Calculated properties

CuI adsorbed on Al/Cu-terminated θ-CuAl2(101) / r2SCAN+rVV10//rev-vdW-DF2 (remark: the same calculation in rev-vdW-DF2 missed its lab check on binding energies) / harmonic Gibbs free energy of adsorption at 10 Pa and 200 °C -2.64 eV / harmonic Gibbs free energy of adsorption at 10 Pa and 300 °C -2.40 eV / harmonic Gibbs free energy of adsorption at 10 Pa and 400 °C -2.16 eV
Al(MeC(NMe)2)I2 adsorbed on Al-terminated Ni$_{2}$Al$_{3}$(10$\bar{1}$1), Me-amd: N,N'-dimethylacetamidinate / rev-vdW-DF2 (remark: this method missed its lab check on binding energies; an adsorbate has partly split; some starts fell apart, so it may be short-lived) / harmonic Gibbs free energy of adsorption at 10 Pa and 200 °C -1.08 eV / harmonic Gibbs free energy of adsorption at 10 Pa and 300 °C -0.73 eV / harmonic Gibbs free energy of adsorption at 10 Pa and 400 °C -0.38 eV
AlF$_{3}$ on the (100) surface of rhodium / RPBE//rev-vdW-DF2 (remark: the same calculation in rev-vdW-DF2 missed its lab check on binding energies) / harmonic Gibbs free energy of adsorption at 10 Pa and 200 °C 0.49 eV / harmonic Gibbs free energy of adsorption at 10 Pa and 300 °C 0.72 eV / harmonic Gibbs free energy of adsorption at 10 Pa and 400 °C 0.95 eV
Al(Me-amd)Cl2 adsorbed on Al/Cu-terminated η2-CuAl(001) (axes b < c < a), Me-amd: N,N'-dimethylacetamidinate / rev-vdW-DF2 (remark: this method missed its lab check on binding energies) / harmonic Gibbs free energy of adsorption at 10 Pa and 200 °C -0.46 eV / harmonic Gibbs free energy of adsorption at 10 Pa and 300 °C -0.14 eV / harmonic Gibbs free energy of adsorption at 10 Pa and 400 °C 0.18 eV